PBEsol+DMFT predicts that Fe<sub>2</sub>Co<sub>5</sub>Ni<sub>3</sub> (No. 156) has a maximum PM-phase persistent d-shell moment of 1.446 Bohr magnetons and a largest instantaneous d-shell moment m<sub>inst</sub> of 2.231 Bohr magnetons.